Simulation summary

## clean amorphous InGaZnO4, surface Zn atom (bonded to 3 O, and to C of the adsorbate; 1.7 Å below the adsorbate-free surface's top heavy atom) beside intact adsorbed Pt(MeCp)Me3, surface concentration Γ = 0.86 nm⁻²
r²SCAN ΔSCF on r²SCAN+rVV10 geometries results
remark: its lab check passed, but had no case like this; one small patch, and a learned potential made the glass; its calibration, in a metal, may not carry over
Zn 2p3/2 core ionization energy (relative to the vacuum level of the surface with no adsorbate, calibrated using one experimental peak): 1027.38 eV

## isolated Ni atom on substrate-free 1T-SnS2 single layer with a cross-layer S vacancy pair on nearest-neighbour top and bottom sites
r²SCAN+rVV10 results
remark: not checked against measurements
activation energy for penetration of the sheet from the site where it lands: 1.67 eV

## Zr_Cl substitutional defect in freestanding single-layer β-ZrNCl
HSE06 results
remark: a shallow level, mostly set by the cell's size; depends on the cell's size; such values missed their lab check
(+1/0) defect level above the top of the valence band: 2.54 eV
(+1/0) defect level below the bottom of the conduction band: 0.35 eV
(+1/0) transition level referenced to vacuum: -4.89 eV

## fluorinated β-Ga2O3(010), with 2.9 terminal F and 8.7 bridging F per nm², surface Ga atom (bonded to 2 F and 3 O; 1.6 Å below the surface's top heavy atom; one of 4 alike)
HSE06 ΔSCF on r²SCAN+rVV10 geometries results
remark: its lab check passed, but had no case like this; the surface is metastable, as it has a lower form
ΔE_B(Ga 2p3/2) relative to the substrate line: 0.07 eV

## adsorbate-free Si(100) with buckled Si-Si dimers in a p(2×2) arrangement, Si atom (bonded to 2 H and 2 I) of intact adsorbed SiH2I2, surface concentration Γ = 0.85 nm⁻²
HSE06 ΔSCF on r²SCAN+rVV10 geometries results
remark: not checked against measurements; at best metastable, as a reacted form is lower; less sure, as electrons probably drifted into a level that the hole pulls down
binding-energy shift ΔE_B of the Si 2p3/2 level from that of Si bound to 2 H and 2 I in gaseous SiH2I2: -1.04 eV

## amorphous Si3N4, reaction Si-N + HF → Si-F + H-N of one molecule with one Si-N bond, at one 1.63 Å bond picked for a low transition state, with the attacked Si bonded to 4 N, and the leaving N to 2 Si at an angle of 113° to the bond
PBE0-D3(BJ) on r²SCAN+rVV10 geometries results
remark: the same calculation in r2SCAN+rVV10 missed its lab check on reaction energies; a learned potential made the glass; the molecule splits at another bond first; the attacked bond doesn't fully break
product-state energy with the free molecule plus empty glass as the zero of energy (negative = more stable): -1.01 eV

## organosilicate glass (SiCOH) with 25% of its bridges as Si-CH2-Si (Si32C16O48H32 model), one CO molecule, at one cell's bottleneck, in a ring of 12 Si, 3 C and 9 O atoms, centred 1.73 Å from the nearest atom of the undisturbed glass, closest contact C to H 2.29 Å
r²SCAN on r²SCAN+rVV10 geometries results
remark: not checked against measurements; the glass is a bond-switching model
activation energy of permeability (peak of the lowest-barrier path across the glass, gas-phase reference): 0.36 eV
diffusion energy barrier ΔE_diff (top of the easiest pathway through the glass, with the lowest-energy site as zero): 0.46 eV

## non-crystalline In-Zn oxide of metal composition In:Zn = 1:3, Zn atom (bonded to 4 O; 3.84 Å from the defect) at an O vacancy holding one H (charge -1; as H on metal; the missing O was bonded to 4 Zn; nearest metals Zn at 1.3 Å, Zn at 1.7 Å, Zn at 1.7 Å, Zn at 2.8 Å and In at 3.3 Å)
HSE06 on r²SCAN geometries results
remark: such values missed their lab check; a learned potential made the glass; it may ionize in a larger cell; metals trap two of the electrons, and in HSE06 such forms are almost never as stable as charge +1; includes a lasting rearrangement of the glass
⁶⁷Zn quadrupole coupling constant (C_Q): -25.0 MHz

## polar orthorhombic (Pca21) HfO2 with Ti on 6.25% of the cation sites, (001) film at -2% biaxial strain, one quasi-random Hf30Ti2O64 cell, uniform polarization reversal through the tetragonal structure
r2SCAN results
remark: not checked against measurements
polarization switching barrier: 92.9 meV per formula unit
total energy change on polarization reversal with the dopant configuration frozen: 2.1 meV per formula unit
half the switched polarization along c: 59.5 μC cm⁻²

## one absorbed water molecule (undissociated or split into a hydroxyl pair) in an amorphous oxide with cation ratio In:Ga:Zn = 3:1:1, at a site beside a void where it rests at charge 0 as two hydroxyls, with O bonded to In at 2.18 Å, In at 2.25 Å, In at 2.27 Å, and O bonded to In at 2.20 Å, In at 2.21 Å
HSE06 results
remark: a learned potential made the glass; not checked against measurements, and a related check on crystals missed; one site in one model
energy of the hydroxyl pair with respect to the undissociated molecule: -0.33 eV

## one Sb atom on suspended single-layer 1H-MoS2 with two adjacent S2 double vacancies, each an empty column
RPBE on r²SCAN+rVV10 geometries results
remark: the same calculation in r2SCAN+rVV10 missed its lab check
binding strength at the deepest site, measured from the isolated atom (positive if bound): 2.42 eV
energy at the top of the pass-through barrier, relative to the atom far from the sheet: 0.72 eV
energy relative to an adatom on the pristine sheet at its deepest site: -2.62 eV
relative energy of the pass-through transition state (zero: adatom on pristine sheet): 0.52 eV

## rutile germanium dioxide, vacancy-H pair (V_Ge–H_i), charge -2, spin 1/2, about Cs symmetry, nucleus: Ge with 6 O at 1.86 to 1.92 Å, 1.92 Å from the atom with the most spin
r²SCAN on HSE06 geometries results
⁷³Ge NQCC (eQV_zz/h): 12.0 MHz
spin-up minus spin-down electron count in the atom's Voronoi cell: -0.009 electrons